PbO, sheet | rSCAN | CBM depth below vacuum 1.93 eV
As2Te3, sheet | PBE0@PBE | CBM depth below vacuum 3.68 eV
BiSbS3, sheet | r2SCAN+D3(BJ) | CBM depth below vacuum 5.13 eV
Al6Se5S, sheet, +1% biaxial strain in its plane | HSEsol | CBM depth below vacuum 3.79 eV
ordered WS1.5Se0.5, sheet | DFT (PBE) (remark: doubtful) | CBM depth below vacuum 3.57 eV
PbSn3O4, sheet, -1.2% uniaxial strain along a shortest lattice vector | HSE06@PBE (remark: doubtful) | CBM depth below vacuum 1.93 eV
InSbSeTe2, sheet | hybrid DFT (HSE06) | CBM depth below vacuum 4.73 eV
WSe2, sheet | PBEsol+SOC | CBM depth below vacuum 3.59 eV
SnSSe, sheet, biaxial strain ε_∥ = +1.2% | SCAN (remark: doubtful) | CBM depth below vacuum 5.15 eV
MoSSe, sheet | DFT (PBEsol) (remark: doubtful) | CBM depth below vacuum 4.32 eV
Sb2Te3, sheet, biaxial strain ε_∥ = -3% | PBE+D3(BJ) | CBM depth below vacuum 3.66 eV
ordered Hf0.5Zr0.5Si0.5Ge0.5Te4, sheet, uniaxial strain ε_xx = -1%, x ∥ shortest lattice vector | optB88-vdW | CBM depth below vacuum 3.44 eV
Ga2SeS, sheet | DFT (PBE) (remark: doubtful) | CBM depth below vacuum 4.10 eV
HfSnSeS3, sheet, uniaxial ΔL/L_0 = +1.6% along the in-plane direction orthogonal to a shortest lattice vector | DFT (r2SCAN) | CBM depth below vacuum 6.28 eV
WSSe, sheet, uniaxial strain ε_xx = +0.75%, x ∥ shortest lattice vector | WC (remark: doubtful) | CBM depth below vacuum 3.22 eV
CdSn2O3, sheet, with the lattice vectors of MgSn2O3 | DFT (PBE) | CBM depth below vacuum 3.48 eV
ordered HfSnTe0.5S1.5Se2, sheet, biaxial strain ε_∥ = +2% | DFT (r2SCAN) | CBM depth below vacuum 5.73 eV
GaS, sheet, biaxial strain ε_∥ = +1.5% | LAK | CBM depth below vacuum 3.61 eV
Ta2NiS5, sheet | DFT (r2SCAN) | CBM depth below vacuum 5.43 eV
SnO, sheet | WC | CBM depth below vacuum 2.44 eV
BN, sheet | r2SCAN+rVV10 | CBM depth below vacuum 0.86 eV
GaTe, sheet | hybrid DFT (HSE06) | CBM depth below vacuum 3.61 eV
BiInSeTe2, sheet | DFT (PBE) (remark: doubtful) | CBM depth below vacuum 4.81 eV
AlN, sheet | DFT-LDA | CBM depth below vacuum 2.64 eV